Calculated properties

ZrV2Ga4 (I4/mmm); PET-OMat-S (machine-learned potential); GH: 84.06 GPa; Young's modulus (Voigt–Reuss–Hill average): 205.3 GPa; elastic tensor component C11: 223.1 GPa; elastic tensor component C12: 105.5 GPa; elastic tensor component C13: 51.08 GPa; elastic tensor component C33: 244.2 GPa
V4W3Cr (P4/mmm); SevenNet-l3i5 (machine-learned potential); GH: 47.12 GPa; Young's modulus (Voigt–Reuss–Hill average): 133.1 GPa; elastic tensor component C11: 310.6 GPa; elastic tensor component C12: 208.9 GPa; elastic tensor component C13: 225.4 GPa; elastic tensor component C33: 348.1 GPa
HfZr3Nb (P-1); SevenNet-l3i5 (machine-learned potential); GH: 15.64 GPa; Young's modulus (Voigt–Reuss–Hill average): 44.40 GPa; Poisson's ratio (Voigt–Reuss–Hill average): 0.419; longitudinal sound velocity vl (polycrystalline): 3.729 km s⁻¹; speed of sound (shear waves, polycrystal): 1.391 km s⁻¹; Debye temperature from elastic constants: 166.8 K
K2LiAgSe2 (P-4m2); vdW-DF2; GH: 12.65 GPa; Young's modulus (Voigt–Reuss–Hill average): 32.59 GPa; mixing enthalpy with respect to P4/nmm KAgSe and P4/nmm KLiSe: 0.795 meV atom⁻¹; Poisson's ratio (Voigt–Reuss–Hill average): 0.288; longitudinal sound velocity vl (polycrystalline): 3.475 km s⁻¹; speed of sound (shear waves, polycrystal): 1.896 km s⁻¹
HfNb2VC4 (I4/mmm); MACE-MPA-0 (machine-learned potential); GH: 180.3 GPa; Young's modulus (Voigt–Reuss–Hill average): 447.7 GPa; elastic tensor component C11: 612.1 GPa; elastic tensor component C12: 128.3 GPa; elastic tensor component C13: 125.8 GPa; elastic tensor component C33: 612.2 GPa
Cu4Zn2TiGeS8 (Pm); PET-OMAD-S (machine-learned potential); GH: 28.71 GPa; Young's modulus (Voigt–Reuss–Hill average): 77.31 GPa; frequency of the highest optical mode at Γ in the computed cell: 421.4 cm^-1; mixing enthalpy with respect to Pmn21 Cu2ZnTiS4 and Pmn21 Cu2ZnGeS4: -0.509 meV atom⁻¹; Poisson's ratio (Voigt–Reuss–Hill average): 0.346; longitudinal sound velocity vl (polycrystalline): 5.311 km s⁻¹
BaSr2Cu3As3 (R32); hybrid DFT (HSE06); GH: 39.21 GPa; Young's modulus (Voigt–Reuss–Hill average): 95.82 GPa; frequency of the highest optical mode at Γ in the computed cell: 216.0 cm^-1; mixing enthalpy with respect to P-6m2 SrCuAs and P-6m2 BaCuAs: 8.396 meV atom⁻¹; Poisson's ratio (Voigt–Reuss–Hill average): 0.222; longitudinal sound velocity vl (polycrystalline): 4.392 km s⁻¹
PbBi2Te3Se (Pm); GFN1-xTB (tight binding); GH: 23.36 GPa; Young's modulus (Voigt–Reuss–Hill average): 62.34 GPa; frequency of the highest optical mode at Γ in the computed cell: 200.1 cm^-1; mixing enthalpy with respect to R-3m PbBi2Te4 and R-3m PbBi2Se4: -3.099 meV atom⁻¹; Poisson's ratio (Voigt–Reuss–Hill average): 0.334
LuScC3N6 (R3); hybrid DFT (HSE06); GH: 30.11 GPa; Young's modulus (Voigt–Reuss–Hill average): 80.13 GPa; mixing enthalpy with respect to R32 Lu2C3N6 and R32 Sc2C3N6: 0.832 meV atom⁻¹; Poisson's ratio (Voigt–Reuss–Hill average): 0.331; longitudinal sound velocity vl (polycrystalline): 5.803 km s⁻¹; speed of sound (shear waves, polycrystal): 2.918 km s⁻¹
Ir3Zn (Imm2); PET-OMat-S (machine-learned potential); GH: 106.9 GPa; Young's modulus (Voigt–Reuss–Hill average): 283.4 GPa; Poisson's ratio (Voigt–Reuss–Hill average): 0.326; longitudinal sound velocity vl (polycrystalline): 4.730 km s⁻¹; speed of sound (shear waves, polycrystal): 2.404 km s⁻¹; Debye temperature from elastic constants: 329.6 K
AsP3 (R3); DFT-PBEsol; GH: 20.49 GPa; Young's modulus (Voigt–Reuss–Hill average): 52.94 GPa; elastic tensor component C11: 82.49 GPa; elastic tensor component C12: 32.82 GPa; elastic tensor component C13: 34.59 GPa; elastic tensor component C33: 40.43 GPa
KGaPo2 (I4/mcm); DFT-PBEsol; GH: 11.10 GPa; Young's modulus (Voigt–Reuss–Hill average): 27.95 GPa; elastic tensor component C11: 30.81 GPa; elastic tensor component C12: 13.73 GPa; elastic tensor component C13: 9.11 GPa; elastic tensor component C33: 50.74 GPa
RbAlF2Cl2 (P4/mmm); DFT (r2SCAN); GH: 37.82 GPa; Young's modulus (Voigt–Reuss–Hill average): 93.45 GPa; elastic tensor component C11: 137.0 GPa; elastic tensor component C12: 23.04 GPa; elastic tensor component C13: 32.06 GPa; elastic tensor component C33: 88.93 GPa
Co8AlB3 (P422); MACE-MPA-0 (machine-learned potential); GH: 87.56 GPa; Young's modulus (Voigt–Reuss–Hill average): 232.0 GPa; frequency of the highest optical mode at Γ in the computed cell: 653.6 cm^-1; mixing enthalpy with respect to I4/mcm Co2B and I4/mcm Co2Al: 54.49 meV atom⁻¹; Poisson's ratio (Voigt–Reuss–Hill average): 0.325; longitudinal sound velocity vl (polycrystalline): 6.605 km s⁻¹
LaCu2InO4 (P-3m1); MACE-MPA-0 (machine-learned potential); GH: 27.22 GPa; Young's modulus (Voigt–Reuss–Hill average): 75.21 GPa; elastic tensor component C11: 139.4 GPa; elastic tensor component C12: 74.62 GPa; elastic tensor component C13: 82.33 GPa; elastic tensor component C33: 217.2 GPa
Pt3NiAl5 (P3m1); PET-OMat-S (machine-learned potential); GH: 20.05 GPa; Young's modulus (Voigt–Reuss–Hill average): 57.17 GPa; elastic tensor component C11: 155.4 GPa; elastic tensor component C12: 109.8 GPa; elastic tensor component C13: 114.8 GPa; elastic tensor component C33: 170.4 GPa